Calculated properties

low-density amorphous InGaZnO4 (5.24 g/cm³), In atom (with a share of the trapped electrons; neighbours O at 2.11, 2.15 and 2.18 Å; nearest metal Zn at 2.60 Å; 2.73 Å from the defect) at interstitial H (charge -1; as a hydroxyl; nearest metals Ga at 2.5 Å, Zn at 2.5 Å, In at 2.7 Å, Zn at 3.0 Å and In at 3.1 Å); HSE06 ΔSCF on r2SCAN geometries (remark: not checked against measurements; a learned potential made the glass; it may ionize in a larger cell; metals trap two of the electrons, and in HSE06 such forms are almost never as stable as charge +1; includes a lasting rearrangement of the glass; without the cell's charged background, about 0.2 eV higher per unit of positive charge); core-level In 3d binding-energy shift (relative to its element's mean in the defect-free film): -0.77 eV
non-crystalline In–Ga–Zn oxide with [In]:[Ga]:[Zn] = 5:1:6, In atom (neighbours O at 2.12, 2.14, 2.17, 2.27, 2.33 and 2.41 Å; nearest metal Zn at 3.02 Å), defect-free, melt-quenched sample 4; r2SCAN ΔSCF (remark: not checked against measurements; a learned potential made the glass); core-level In 3d binding-energy shift (relative to its element's mean in the defect-free film): 0.04 eV
amorphous In-Zn oxide (In:Zn = 5:1), random atom, defect-free; HSE06 ΔSCF on r2SCAN geometries (remark: not checked against measurements; a learned potential made the glass); core-level In 3d binding-energy shift (relative to its element's mean in the defect-free film, mean over 4 sites): 0.10 eV; core-level In 3d binding-energy shift (relative to its element's mean in the defect-free film, lowest of 4 sites): -0.02 eV; core-level In 3d binding-energy shift (relative to its element's mean in the defect-free film, highest of 4 sites): 0.32 eV; scatter (1σ) of the core-level In 3d binding-energy shift (over 4 sites): 0.15 eV; core-level O 1s binding-energy shift (relative to its element's mean in the defect-free film, mean over 16 sites): 0.04 eV; core-level O 1s binding-energy shift (relative to its element's mean in the defect-free film, lowest of 16 sites): -0.69 eV
non-crystalline Al2O3 layer over a non-crystalline In3GaZn2O8 underlayer, In atom (bonded to 3 O at 2.11 to 2.21 Å and 1 Ga at 2.71 Å; 1.6 Å from the defect's centre; 1.0 Å into the amorphous In3GaZn2O8 from the interface) at an O vacancy (charge 0; 0.1 Å into the amorphous In3GaZn2O8 from the interface) in a stack; HSE06 ΔSCF (remark: atoms' shifts narrowly missed their lab check; one small model of the interface; not converged with the cell's size); core-level In 3d binding-energy shift (relative to the mean line inside the amorphous In3GaZn2O8 without the defect): 0.19 eV